Calculated properties

HfZrPdZn (P4mm, tetragonal)
functional: r2SCAN
E_f: -0.43 eV/atom

GaAl3P3As (Pmm2, orthorhombic)
functional: r2SCAN
E_f: -0.66 eV/atom

BeMg2Zn2Te5 (R3m)
functional: r2SCAN
remark: without LO-TO splitting
highest optical phonon frequency at Γ: 467 cm⁻¹

Fr4Au4Se3S (Imm2, orthorhombic)
functional: r2SCAN
E_f: -0.86 eV/atom

YHfSb (P4/nmm, tetragonal)
functional: HSE06
lowest q = 0 optical phonon frequency ν_opt (minus sign if imaginary): 90.34 cm⁻¹

FeIr3 (I4/mmm)
functional: SevenNet-l3i5 (machine-learned potential)
remark: without LO-TO splitting
highest optical phonon frequency at Γ: 147 cm⁻¹

TiCr2CN2 (P3m1, trigonal)
functional: AM05
average volume per atom: 8.4 Å³/atom

VMoC (P31m, trigonal)
functional: PBEsol
E_f: -0.40 eV/atom

Ba2BO3Cl (P-3m1, trigonal)
functional: TM
electron band mass: 0.60 m0

Au8Mn3Cu (C2/m, monoclinic)
functional: HSE06
E_f: -0.25 eV/atom

Nb2Co (I4/mcm), -3% biaxial strain in the (110) plane
functional: PBEsol
density of states within about 0.2 eV of the Fermi energy: 0.908 states/eV per atom
energy relative to the unstrained structure: 24.39 meV atom⁻¹
average in-plane stress (tensile positive): -9.114 GPa

Zn4Al3GaP4O4 (P1)
functional: r2SCAN
low-frequency dielectric constant: 11.8

infinite-layer SrCuO2 (P4/mmm), -1.6% biaxial strain in the (001) plane
functional: optPBE-vdW
density of states within about 0.2 eV of the Fermi energy: 0.179 states/eV per atom
avg. Fermi velocity vF: 6.755 10⁵ m/s
energy relative to the unstrained structure: 7.758 meV atom⁻¹
average in-plane stress (tensile positive): -5.618 GPa

Sn2S (P63/mmc)
functional: PBEsol
density of states within about 0.2 eV of the Fermi energy: 0.387 states/eV per atom

YCu3Si2 (Cmmm, orthorhombic)
functional: HSE06
average volume per atom: 14.8 Å³/atom

ZrTiSi (P4/nmm, tetragonal)
functional: PET-MAD-S 1.6 (machine-learned potential)
remark: without LO-TO splitting
highest optical phonon frequency at Γ: 330 cm⁻¹